Computed values

Crystal & Space group & Case & Method & Remark & Result \\
\hline
one N atom replacing one O atom in amorphous In-Ga-Zn oxide (In:Ga:Zn atomic ratio 10:1:1) & - & at an O site originally bonded to In at 2.07 Å, In at 2.10 Å, In at 2.16 Å & r2SCAN & a learned potential made the glass; not checked against measurements, and a related check on crystals missed; one site in one model; in a larger cell the conduction band may take its electrons & reaction energy for filling the oxygen vacancy with ½N2 (charge state 0 → -1, Fermi level at the CBM, negative if favorable) 1.57 eV; reaction energy for filling the oxygen vacancy with ½N2 (charge state +2 → -1, Fermi level at the CBM, negative if favorable) 2.54 eV \\
HfCl4 adsorbed on TiN(111), with a full layer of F in the places of the next N & - & coverage 1.08 per nm², reacted: split into HfFCl3 (with F from the surface, unbound) and Cl (on Ti), 1 Hf-Cl bond opened & rev-vdW-DF2 & not checked against measurements; an idealized termination; other products may be lower & reactive chemisorption energy, gas-phase reference (negative = exothermic) -0.60 eV \\
monoclinic HfO2 & P21/c & Si on Hf's site, net spin 0 μB at charge 0 and 1 μB at charge -1, in a metastable form at charge 0 & r2SCAN & - & generalised configuration coordinate offset ΔQ between the 0 and -1 charge states 6.29 amu^½ Å; largest shift in atomic position between the relaxed 0 and -1 charge states 0.68 angstrom \\
short-circuited SrMoO3/KNbO3/SrMoO3 (001) capacitor with a tetragonal P4mm film and SrO-terminated electrodes & - & 17 cation planes thick, ending in NbO2, cubic perovskite SrMoO3 strained to fit the film, abrupt single-domain model & r2SCAN+rVV10 & not checked against measurements; sensitive to the k-mesh; carriers spilled into the film in r2SCAN+rVV10, so barriers and fields reflect a pinned band edge, not the interface; rough, as the potential in the film isn't linear & D at the film center 10.4 μC cm⁻² \\
CH3OH adsorbed on the Ru(0001) surface with 1.9 preadsorbed Cp ligands per nm² & - & 1.59 nm² cell & rev-vdW-DF2 & this method missed its lab check on clean surfaces; the clean surface's cell may differ in width & ΔΔE_ads vs. clean surface (positive = weaker binding) 0.16 eV \\
one F atom replacing one O atom in amorphous In-Ga-Zn oxide (In:Ga:Zn atomic ratio 1:1:4) & - & at an O site originally bonded to Zn at 1.91 Å, Zn at 1.95 Å, Zn at 1.96 Å, In at 2.18 Å, Fermi level at the conduction band minimum, against ½F2 and ½O2 & r2SCAN & a learned potential made the glass; not checked against measurements; one site in one model; includes a lasting rearrangement of the glass & E^f (q = -1) 1.28 eV \\
Ir & Fm-3m & free-standing 1.22 nm diameter [111] nanowire, 55 atoms per repeat & RPBE on rescaled r2SCAN geometries & this method missed its lab check on elements' work functions & work function 4.81 eV \\
InGaZnO4 with an amorphous structure & - & O atom (neighbours Zn at 1.84 Å (which has 3 O), Zn at 1.97 Å (5 O), In at 2.08 Å (5 O); 2.98 Å from the defect) at an O vacancy holding one H (charge +1; as H on metal; the missing O was bonded to 2 In, 1 Ga and 1 Zn; nearest metals Ga at 1.7 Å, In at 2.4 Å, Zn at 2.6 Å, In at 2.8 Å and Zn at 3.2 Å) & LAK ΔSCF on r2SCAN geometries & not checked against measurements; a learned potential made the glass; without the cell's charged background, about 0.2 eV higher per unit of positive charge & O 1s chemical shift in binding energy, referenced to the average of all O sites in the defect-free film -0.37 eV \\
the gas-phase dissociative electron attachment e⁻ + TeH(tBu) → Te(tBu)⁻ + H & - & - & ωB97M-V//ωB97X-D3(BJ) & not checked against measurements & 0 K thermochemical threshold energy 0.94 eV \\
amorphous In-Ga-Zn-O (In:Ga:Zn = 3:1:1) & - & Zn atom (neighbours O at 1.97, 2.00, 2.10 and 2.18 Å; H at 1.70 Å; nearest metal In at 3.16 Å; 1.7 Å from the defect) at interstitial H (charge 0; as H on metal; nearest metals Zn at 1.7 Å, Zn at 2.0 Å, In at 2.9 Å, In at 3.0 Å and In at 3.2 Å) & r2SCAN & a learned potential made the glass; the structure isn't a minimum in HSE06; this form is never the stable one in HSE06 & atomic s spin population ρs in the PAW sphere 0.005 electrons; p-orbital spin population in the atom's PAW sphere 0.021 electrons; d spin density integrated over the atom's PAW sphere 0.062 electrons \\
held-flat layered hexagonal Ga0.75Sc0.25N with 12.5% O substituting on the anion sublattice and 4.17% charge-compensating vacancies on the cation sublattice & - & stress-free, one quasi-random Ga34Sc12N42O6 cell & LDA & not checked against measurements & energy above the wurtzite phase 221.6 meV per formula unit \\
Ta monomer on Cu(111) & - & - & transition-state theory on RPBE with r2SCAN+rVV10's prefactor & the same calculation in r2SCAN+rVV10 missed its lab check on barriers; only a scale, as the barrier is under 3 kT & site-to-site jump frequency per path along the easiest direction at 25 °C 4e+11 s⁻¹; site-to-site jump frequency per path along the easiest direction at 100 °C 5.4e+11 s⁻¹; site-to-site jump frequency per path along the easiest direction at 250 °C 7.4e+11 s⁻¹; site-to-site jump frequency per path along the easiest direction at 400 °C 8.9e+11 s⁻¹ \\
pair of neutral Ag and In atoms in vacuum & - & lowest electronic state found, relative to the separate atoms & scalar-relativistic Hartree-Fock & not checked against measurements & interatomic potential at 1.4 Å 49.47 eV; interatomic potential at 1.5 Å 32.12 eV; interatomic potential at 1.6 Å 20.91 eV; interatomic potential at 1.8 Å 8.848 eV; interatomic potential at 2 Å 3.644 eV; interatomic potential at 2.2 Å 1.247 eV \\
hexagonal GaN & - & defect pair of the F interstitial and the F interstitial, in its lowest form at each charge & HSE06 & not checked against measurements & relaxation volume ΔV_rel of the -2 charge state, Fermi energy at the valence band edge 17.4 Å³; relaxation volume in charge state -2 with the Fermi level at the conduction band minimum 5.2 Å³; gradient of formation energy against tensile biaxial strain, (001) plane, charge -2, p-type limit (EF at VBM) -174 meV/%; dE_f/dε for uniaxial stress ∥ [100] (ε > 0 in tension, q = -2, EF = E_VBM, min. over orientations) -66 meV/%; strain coefficient of the formation energy (tension positive) for uniaxial loading along [100] with free lateral relaxation, most positive over orientations, charge -2, Fermi level at EV -47 meV/% \\
ionizing collision of an electron with a free SiBr molecule yielding Si + Br⁺ + 2e & - & - & PBE0-D3(BJ)//ωB97X-D3(BJ) & not checked against measurements & 0 K thermochemical threshold energy 15.55 eV \\
Cu substituting for Al at the Σ5 (210)[001] symmetric tilt grain boundary in L12 Al3Sc & - & 0.89 solute atoms per nm² & LAK + Landauer transport & the same calculation in r2SCAN missed its lab check on pure metals' clean boundaries; may not be converged & increase in resistance-area product over the clean boundary 0.29 fΩ m²; AR 1.85 fΩ m²; mean electron reflection probability 51.6 %; Landauer conductance per unit area 0.2782 ×10¹⁵ S/m² \\